Formula & Symmetry & Theory & Result \\
\hline
AgBiFe$_{2}$O$_{6}$(O$_{2}$) & P1, triclinic & r²SCAN+U & electrons per atom (filled shells, Fe 3d) 5.7; band centre from the valence band top (filled shells, Fe 3d) -5.79 eV; electrons per atom (filled shells, O 2p) 4.8; band centre from the valence band top (filled shells, O 2p) -3.54 eV \\
(C$_{6}$H$_{10}$N$_{2}$)Cl$_{2}$ & P$\bar{1}$, triclinic & r²SCAN+rVV10 & electrons per atom (filled shells, C 2p) 2.8; band centre from the valence band top (filled shells, C 2p) -4.55 eV; electrons per atom (filled shells, H 1s) 0.6; band centre from the valence band top (filled shells, H 1s) -6.46 eV; electrons per atom (filled shells, N 2p) 3.9; band centre from the valence band top (filled shells, N 2p) -7.60 eV \\
ordered Au$_{3}$Ga$_{0.5}$Al$_{1.5}$ & P2$_{1}$/m, monoclinic & r2SCAN meta-GGA & electrons per atom (filled shells, Au 5d) 9.6; band centre from the Fermi level (filled shells, Au 5d) -5.25 eV; electrons per atom (filled shells, Ga 4s) 1.4; band centre from the Fermi level (filled shells, Ga 4s) -6.43 eV; electrons per atom (filled shells, Ga 4p) 2.3; band centre from the Fermi level (filled shells, Ga 4p) -4.28 eV \\
YSc2Pd4Ga & R-3m & r2SCAN meta-GGA & electrons per atom (filled shells, Ga 4s) 1.2; band centre from the Fermi level (filled shells, Ga 4s) -6.88 eV; electrons per atom (filled shells, Ga 4p) 2.5; band centre from the Fermi level (filled shells, Ga 4p) -3.19 eV \\
Ba12Pd5Cu & C2/m & r²SCAN+rVV10 & electrons per atom (filled shells, Ba 5p) 6.0; band centre from the Fermi level (filled shells, Ba 5p) -14.35 eV; electrons per atom (filled shells, Pd 4d) 9.7; band centre from the Fermi level (filled shells, Pd 4d) -3.04 eV; electrons per atom (filled shells, Cu 3d) 9.9; band centre from the Fermi level (filled shells, Cu 3d) -3.13 eV \\
Sr$_{4}$RhO$_{6}$ & R$\bar{3}$c, rhombohedral & r2SCAN meta-GGA & electrons per atom (filled shells, Rh 4d) 7.0; band centre from the valence band top (filled shells, Rh 4d) -3.36 eV; electrons per atom (filled shells, O 2p) 5.2; band centre from the valence band top (filled shells, O 2p) -2.62 eV \\
NaNpTaO$_{6}$ & P$\bar{3}$1c, trigonal & r²SCAN+U & electrons per atom (filled shells, Np 6d) 1.6; band centre from the valence band top (filled shells, Np 6d) -3.54 eV; electrons per atom (filled shells, Np 5f) 3.5; band centre from the valence band top (filled shells, Np 5f) -1.51 eV; electrons per atom (filled shells, Ta 5d) 2.3; band centre from the valence band top (filled shells, Ta 5d) -3.57 eV \\
SrSbS2F & P-1 & r²SCAN+rVV10 & electrons per atom (filled shells, F 2p) 5.8; band centre from the valence band top (filled shells, F 2p) -3.96 eV \\
Ti$_{2}$MnPdSb$_{2}$ & R3m, rhombohedral & r2SCAN meta-GGA & electrons per atom (filled shells, Ti 3d) 2.9; band centre from the Fermi level (filled shells, Ti 3d) -1.68 eV; electrons per atom (filled shells, Mn 3d) 5.9; band centre from the Fermi level (filled shells, Mn 3d) -2.02 eV; electrons per atom (filled shells, Pd 4d) 9.3; band centre from the Fermi level (filled shells, Pd 4d) -4.38 eV \\
Cs(H3PO4)(H2PO4) & P21/c & r2SCAN meta-GGA & electrons per atom (filled shells, O 2p) 5.0; band centre from the valence band top (filled shells, O 2p) -2.77 eV \\
Sc3IrGa3Si2 & P-62m & r2SCAN meta-GGA & electrons per atom (filled shells, Sc 3d) 1.9; band centre from the Fermi level (filled shells, Sc 3d) -2.54 eV; electrons per atom (filled shells, Ir 5d) 8.0; band centre from the Fermi level (filled shells, Ir 5d) -3.29 eV; electrons per atom (filled shells, Ga 4s) 1.1; band centre from the Fermi level (filled shells, Ga 4s) -7.72 eV \\
Ag$_{2}$Te & P$\bar{3}$m1, trigonal & r²SCAN+rVV10 & electrons per atom (filled shells, Ag 4d) 9.9; band centre from the valence band top (filled shells, Ag 4d) -4.70 eV; electrons per atom (filled shells, Te 5s) 1.9; band centre from the valence band top (filled shells, Te 5s) -11.49 eV; electrons per atom (filled shells, Te 5p) 4.6; band centre from the valence band top (filled shells, Te 5p) -2.95 eV \\
Sc$_{2}$Ni$_{2}$Ga & C2/c, monoclinic & r2SCAN meta-GGA & electrons per atom (filled shells, Ga 4p) 2.8; band centre from the Fermi level (filled shells, Ga 4p) -2.87 eV \\
La$_{2}$IrZn$_{2}$ & C2/m, monoclinic & r2SCAN meta-GGA & electrons per atom (filled shells, Zn 3d) 9.9; band centre from the Fermi level (filled shells, Zn 3d) -7.31 eV \\
MgIn$_{3}$Sn$_{4}$ & P4/mmm, tetragonal & r2SCAN meta-GGA & electrons per atom (filled shells, Sn 5p) 2.5; band centre from the Fermi level (filled shells, Sn 5p) -3.01 eV \\
TlHgSbS3 & P21/m & r²SCAN+rVV10 & electrons per atom (filled shells, Tl 6s) 1.9; band centre from the valence band top (filled shells, Tl 6s) -4.45 eV; electrons per atom (filled shells, Tl 6p) 1.0; electrons per atom (filled shells, Hg 5d) 9.9; band centre from the valence band top (filled shells, Hg 5d) -6.57 eV; electrons per atom (filled shells, Sb 5s) 1.9 \\